* InCo₄S₈ [F4̄3m, no. 216]: r²SCAN interband contribution to ε2 at 3 eV 9.5, interband contribution to ε2 at 5 eV 4.9
* Zn₅CuCa₂ [Cmcm, no. 63]: r²SCAN principal component of the electric field gradient at the copper site 4.63 ×10²¹ V/m², electric field gradient asymmetry η at the copper nucleus 0.44, magnitude of CQ(Cu) 24.6 MHz, highest zero-field quadrupole resonance frequency of the Cu nuclei 12.7 MHz
* MoCrO₄Cl [C2/m, no. 12]: r²SCAN+U mean local plus induced spin moment per Cr atom 3 μB
* HfTeSe4 [P2/m]: r²SCAN+SOC VB spin splitting 0.00 meV, valence-band spin-splitting coefficient α 0.00 eV Å, CB spin splitting 0.00 meV, conduction band spin splitting parameter αc 0.00 eV Å